Simulation summary

We ran LAK on r2SCAN geometries on an O atom (bonded to 3 In and 1 Ga; 3.37 Å from the defect) at an O vacancy holding two H (charge +2; as one H on metal and a hydroxyl; the missing O was bonded to 1 In and 2 Ga; nearest metals Ga at 1.9 Å, Ga at 2.1 Å, In at 2.3 Å, Zn at 2.9 Å and Zn at 3.1 Å) in InGaZnO4 (amorphous) (remark: such values missed their lab check; a learned potential made the glass; includes a lasting rearrangement of the glass) and found that its quadrupole coupling C_Q of ¹⁷O is 2.34 MHz.
When an O atom (bonded to C, and to Ta of the surface) of intact adsorbed HCOOH on TaN(100) (cubic, clean, distorted) (adsorbate coverage of 0.65 per nm²) is calculated with PBEsol ΔSCF on r2SCAN+rVV10 geometries (remark: its lab check passed, but had no case like this; the thin slab distorts; the surface is metastable, as it has a lower form; the slab is probably too thin, so it may be 0.4 eV off; at best metastable, as a reacted form is lower), the core-level O 1s binding energy (from the Fermi level, calibrated to one measured line) is 531.81 eV.